formula, case, method, remark, result
InGaZnO4 in non-crystalline form, "reaction Zn-O + H2O → Zn-OH + H-O of one molecule with one Zn-O bond, at one 2.05 Å bond picked for a low transition state, with the attacked Zn bonded to 4 O, and the leaving O to 2 Ga and 2 Zn at angles of 99°, 113° and 126° to the bond, in the product", r2SCAN+rVV10, a learned potential made the glass; other bonds change too, distance from the attacked Zn to the leaving O 2.96 Å; distance from the attacked Zn to the molecule's O 1.90 Å; distance from the molecule's O to the transferred H 1.58 Å; distance from the leaving O to the transferred H 1.01 Å
a free-standing (110) film of 6 cation layers cut from tetragonal (P42/nmc) HfO2, "indexed on a 3.6 × 3.6 × 5.2 Å cell, with 1 × (O replaced by NH) on each face per 26 Å² cell", r2SCAN+rVV10, "not checked against measurements; the film left that phase as it relaxed, and what it became depends on the search", "excess energy per surface area (mean of both faces, relative to the crystal and free NH3 and H2O at 0 K) 2.350 J/m²; energy relative to the bulk monoclinic (P21/c) phase and free NH3 and H2O at 0 K 763.3 meV per cation"
"EtOH adsorbed on bare α-quartz SiO2(0001), closed by siloxane bridges", associative (non-dissociative) adsorption at 0.70 nm⁻², HSE06-D3//r2SCAN+rVV10, not checked against measurements, adsorption energy (negative if bound) -0.31 eV
amorphous In-Ga oxide (In:Ga = 1:2), "O atom (bonded to 3 Ga; 2.22 Å from the defect) at an O vacancy (charge +2; the missing O was bonded to 4 Ga; nearest metals Ga at 2.1 Å, Ga at 2.1 Å, Ga at 2.1 Å, Ga at 2.2 Å and Ga at 3.3 Å)", r²SCAN, "not checked against measurements; a learned potential made the glass; without the cell's charged background, about 0.2 eV higher per unit of positive charge; with the core hole its sign may differ", initial-state O 1s binding-energy shift (relative to its element's mean in the defect-free film) 0.50 eV; initial-state O 1s binding-energy shift (relative to the same atom without the defect) 0.68 eV
H elimination from cyclo[CH2CH2CHCHCH]* on Ru(10-15) to give CpH* + H*, -, rev-vdW-DF2, -, C-H distance in the transition state (breaking bond) 1.53 Å; magnitude of the transition state's imaginary frequency (rigid slab) 837 cm-1; net Bader charge on the adsorbate in the transition state -0.24 e; zero-point correction to the forward barrier -0.13 eV